Computed values

Compound & Space group & Case & Functional & net magnetization [μB per atom] & expt. \\
\hline
Ba₃Sc₂Cr₂As₂O₅ & #139 & -3% biaxial strain in the (100) plane, other dimensions held & DFT (r2SCAN) & 0.0 & - \\
Ti₃CoS₆ & #146 & R3 order with 55% unlike pairs & DFT (PBEsol) & 0.2 & Ti3CoS6 (phase not stated): saturation moment per atom 0.05 μB (saturation moment, per intercalated metal atom) \\
ZrCr₂MnO₈ & #8 & on the lattice of TiCr2MnO8 & hybrid DFT (HSE06) & 0.6 & - \\
Rb2MnFeC6N6 & Fm-3m & - & DFT (PBEsol) & 0.1 & - \\